Simulation summary

Q: What does HISS give for Ga5PAs3Sb (space group R3m) (+0.75% uniaxial strain along [11-20])?
A: The cell volume per atom is 23.1 Å³ per atom.

Task: estimate the HSE06 result for monoclinic ordered CdS0.75Te0.25 (space group Cm) (-1.5% uniaxial strain along [100], other dimensions held).
Answer: calculated direct band gap 1.357 eV, strain energy per atom 1.531 meV per atom and applied uniaxial stress (σ > 0 for tension) -1.184 GPa

Task: estimate the PBEsol result for AuNiSb (space group F-43m).
Answer: cell volume per atom 17.9 Å³ per atom

Task: estimate the GFN1-xTB (tight binding) result for orthorhombic C4Si3W (space group Amm2) (remark: without LO-TO splitting).
Answer: highest phonon wavenumber at q = 0 (without LO–TO splitting) 746 cm^-1

Task: estimate the MACE-MPA-0+D3(BJ) (machine-learned potential) result for monoclinic LaO4Sc (space group Cm).
Answer: cell volume per atom 13.0 Å³ per atom

Task: estimate the r2SCAN result for cubic Cs3FO4Te (space group P-43m) (+3% biaxial strain in the (111) plane) (remark: without LO-TO splitting).
Answer: highest phonon wavenumber at q = 0 (without LO–TO splitting) 789 cm^-1

Task: estimate the r2SCAN result for rhombohedral MgSnTe2 (space group R-3m) (at 2 GPa) (remark: without LO-TO splitting).
Answer: highest phonon wavenumber at q = 0 (without LO–TO splitting) 259 cm^-1

Task: estimate the rev-vdW-DF2 result for Ag3BiS4 (space group I-42m).
Answer: D(E) averaged from about 0.2 eV below to about 0.2 eV above E_F 0.633 states/eV per atom

Q: What does optB88-vdW give for rhombohedral H2HfS (space group R-3m)?
A: The E_f is -0.93 eV per atom.

Task: estimate the PET-OMat-S (machine-learned potential) result for tetragonal Ca4CuZn (space group P4/mmm).
Answer: isotropic shear modulus μ (Hill approximation) 15.18 GPa, Young's modulus E in the Hill approximation 37.90 GPa, elastic constant C11 49.05 GPa, elastic constant C12 12.63 GPa, elastic constant C13 16.28 GPa and elastic constant C33 38.22 GPa

Q: What does r2SCAN give for rhombohedral BGa3P4 (space group R3m) (+1% uniaxial strain along [0001])?
A: The unit-cell parameter a is 3.699 Å, the unit cell dimension c is 36.91 Å, the density is 3.917 g/cm³, the average nearest-neighbour interatomic distance is 2.214 Å, the shortest Ga–X distance (X in the first shell) is 2.309 Å and the distance from gallium to the furthest atom in its first coordination sphere is 2.369 Å.

Q: What does HSE06 give for monoclinic AlGa2V3Zn6 (space group C2/m)?
A: The cell volume per atom is 13.9 Å³ per atom.

Q: What does PET-MAD-S 1.6 (machine-learned potential) give for orthorhombic AlO4V (space group Cmcm)?
A: The cell volume per atom is 10.8 Å³ per atom.

Task: estimate the HSE06 result for tetragonal GaRhSr (space group P4/nmm) (-0.75% biaxial strain in the (001) plane) (remark: without LO-TO splitting).
Answer: highest phonon wavenumber at q = 0 (without LO–TO splitting) 238 cm^-1

Task: estimate the GLLB-SC result for trigonal Al2As3B (space group P3m1).
Answer: calculated bandgap 0.78 eV

Task: estimate the HISS result for tetragonal GaLiS2 (space group I-42d).
Answer: calculated bandgap 4.77 eV
Experiment gives GaLiS2 (Pna21) a band gap of 4.15 eV.

Task: estimate the PBEsol result for orthorhombic CaMgN2Rh2 (space group Fmmm).
Answer: lowest Γ-point phonon frequency excluding acoustic modes (imaginary reported as negative) 78.67 cm^-1

Task: estimate the DD-PBE0 result for Hg2SbI2 (space group P-1).
Answer: calculated direct band gap 2.208 eV

Task: estimate the PBEsol result for L10 VIr (space group P4/mmm).
Answer: lowest Γ-point phonon frequency excluding acoustic modes (imaginary reported as negative) 179.8 cm^-1

Q: What does HSE06+D3(BJ) give for triclinic MoS3SeV (space group P1)?
A: The calculated bandgap is 0.00 eV.

Task: estimate the PET-OMat-S (machine-learned potential) result for antiperovskite Co3CuN.
Answer: bulk modulus K 183 GPa

Task: estimate the PBE0-1/3 result for trigonal Be2MgN2 (space group P-3m1).
Answer: calculated direct band gap 8.048 eV

Task: estimate the r2SCAN result for rhombohedral AlCuO6Si2 (space group R32).
Answer: CBM effective mass 0.37 m_0

Task: estimate the r2SCAN result for monoclinic Fe2Nb9Ru (space group C2/m) (-1% biaxial strain in the (001) plane).
Answer: unit-cell parameter a 8.945 Å, lattice constant b 6.310 Å, unit cell dimension c 7.179 Å, density 9.040 g/cm³, average nearest-neighbour interatomic distance 2.727 Å and shortest Ru–X distance (X in the first shell) 2.737 Å